First-principles data

[r2SCAN+rVV10] BaS(100) [Fm-3m] covered by SrTiO3(100) [Pm-3m]: work of separation = 0.752 J/m², shortest distance across = 2.48 Å, interface dipole = 0.678 eV